Calculated properties

HSE06 gives Ti₂NbSiC₄ (P3m1) (remark: without LO-TO splitting) a highest Γ-point phonon frequency of 773 cm⁻¹.